Computed values

r2SCAN+rVV10 gives CrSrTe2 in Cmcm a density-of-states mass of the electrons of 0.64 mₑ, an electron mass in the lightest direction of 0.43 mₑ, an electron mass in the heaviest direction of 1.29 mₑ, an electrons' distance to the next band at their edge of 0.42 eV, a density-of-states mass of the holes of 0.74 mₑ and a hole mass in the lightest direction of 0.29 mₑ.

DFT-r2SCAN gives Ga2GeI8 in C2/m a density-of-states mass of the electrons of 0.97 mₑ, an electron mass in the lightest direction of 0.40 mₑ, an electron mass in the heaviest direction of 1.31 mₑ, an electrons' distance to the next band at their edge of 0.45 eV, a density-of-states mass of the holes of 2.07 mₑ and a hole mass in the lightest direction of 1.23 mₑ.

DFT-r2SCAN predicts that BaLi2S4Sn in I-42m has a density-of-states mass of the electrons of 0.61 mₑ, an electron mass in the lightest direction of 0.57 mₑ, an electron mass in the heaviest direction of 0.67 mₑ, an electrons' distance to the next band at their edge of 1.69 eV, a density-of-states mass of the holes of 1.08 mₑ and a hole mass in the lightest direction of 0.92 mₑ.

r2SCAN+rVV10 gives Ca3PbSe4 in I4/mmm a density-of-states mass of the electrons of 0.46 mₑ, an electron mass in the lightest direction of 0.15 mₑ, an electron mass in the heaviest direction of 1.39 mₑ, an electrons' distance to the next band at their edge of 0.32 eV, a density-of-states mass of the holes of 0.98 mₑ and a hole mass in the lightest direction of 0.14 mₑ.

r2SCAN+rVV10 predicts that 2H-LiNbS2 in P6_3/mmc has a density-of-states mass of the electrons of 1.98 mₑ, an electron mass in the lightest direction of 0.48 mₑ, an electron mass in the heaviest direction of 0.70 mₑ, an electrons' distance to the next band at their edge of 0.74 eV, a density-of-states mass of the holes of 0.57 mₑ and a hole mass in the lightest direction of 0.55 mₑ.

DFT-r2SCAN gives CdNaP in Pnma a density-of-states mass of the electrons of 0.08 mₑ, an electron mass in the lightest direction of 0.08 mₑ, an electron mass in the heaviest direction of 0.10 mₑ, an electrons' distance to the next band at their edge of 0.47 eV, a density-of-states mass of the holes of 1.19 mₑ and a hole mass in the lightest direction of 0.45 mₑ.

DFT-r2SCAN gives Mg2GeO4 in Fd-3m a density-of-states mass of the electrons of 0.35 mₑ, an electron mass in the lightest direction of 0.36 mₑ, an electron mass in the heaviest direction of 0.36 mₑ, an electrons' distance to the next band at their edge of 1.49 eV, a density-of-states mass of the holes of 8.12 mₑ and a hole mass in the lightest direction of 2.53 mₑ.

DFT-r2SCAN predicts that N2OSi2 in C2/c has a density-of-states mass of the electrons of 1.15 mₑ, an electron mass in the lightest direction of 0.55 mₑ, an electron mass in the heaviest direction of 1.06 mₑ, an electrons' distance to the next band at their edge of 1.76 eV, a density-of-states mass of the holes of 3.44 mₑ and a hole mass in the lightest direction of 0.72 mₑ.

r2SCAN+rVV10 predicts that In2Te3 in Cc has a density-of-states mass of the electrons of 0.14 mₑ, an electron mass in the lightest direction of 0.12 mₑ, an electron mass in the heaviest direction of 0.17 mₑ, an electrons' distance to the next band at their edge of 0.15 eV, a density-of-states mass of the holes of 0.92 mₑ and a hole mass in the lightest direction of 0.26 mₑ. When In2Te3 (α, F-43m) is measured, the electron mass is 0.7 m_e (density-of-states). When In2Te3 (α, cubic, F-43m) is measured, the hole mass is 1.1 m_e.

DFT-r2SCAN predicts that LiTlO in R-3m has a density-of-states mass of the electrons of 1.11 mₑ, an electron mass in the lightest direction of 0.32 mₑ, an electron mass in the heaviest direction of 0.60 mₑ, an electrons' distance to the next band at their edge of 0.79 eV, a density-of-states mass of the holes of 7.31 mₑ and a hole mass in the lightest direction of 0.81 mₑ.

r2SCAN+rVV10 gives Ge3MnTe4 in Pm a density-of-states mass of the electrons of 0.28 mₑ, an electron mass in the lightest direction of 0.16 mₑ, an electron mass in the heaviest direction of 0.36 mₑ, an electrons' distance to the next band at their edge of 0.38 eV, a density-of-states mass of the holes of 0.42 mₑ and a hole mass in the lightest direction of 0.14 mₑ.

DFT-r2SCAN predicts that AsBa2F2Mn2Sb in Pmma has a density-of-states mass of the electrons of 3.59 mₑ, an electron mass in the lightest direction of 1.81 mₑ, an electron mass in the heaviest direction of 5.17 mₑ, an electrons' distance to the next band at their edge of 0.00 eV, a density-of-states mass of the holes of 3.04 mₑ and a hole mass in the lightest direction of 0.45 mₑ.

r2SCAN+rVV10 gives BiBr3Sr3 in Pm-3m a density-of-states mass of the electrons of 1.18 mₑ, an electron mass in the lightest direction of 0.49 mₑ, an electron mass in the heaviest direction of 0.49 mₑ, an electrons' distance to the next band at their edge of 0.00 eV, a density-of-states mass of the holes of 0.92 mₑ and a hole mass in the lightest direction of 0.45 mₑ.

r2SCAN+rVV10 gives Br3NbO in Ama2 a density-of-states mass of the electrons of 2.27 mₑ, an electron mass in the lightest direction of 0.85 mₑ, an electron mass in the heaviest direction of 4.34 mₑ, an electrons' distance to the next band at their edge of 0.23 eV, a density-of-states mass of the holes of 2.29 mₑ and a hole mass in the lightest direction of 0.30 mₑ.

DFT-r2SCAN predicts that ClRhTe in C2/m has a density-of-states mass of the electrons of 1.66 mₑ, an electron mass in the lightest direction of 0.43 mₑ, an electron mass in the heaviest direction of 0.79 mₑ, an electrons' distance to the next band at their edge of 0.53 eV, a density-of-states mass of the holes of 2.37 mₑ and a hole mass in the lightest direction of 0.65 mₑ.

r2SCAN+rVV10 gives Br2PdTe in P-1 a density-of-states mass of the electrons of 1.13 mₑ, an electron mass in the lightest direction of 0.46 mₑ, an electron mass in the heaviest direction of 0.86 mₑ, an electrons' distance to the next band at their edge of 0.11 eV, a density-of-states mass of the holes of 1.62 mₑ and a hole mass in the lightest direction of 0.56 mₑ.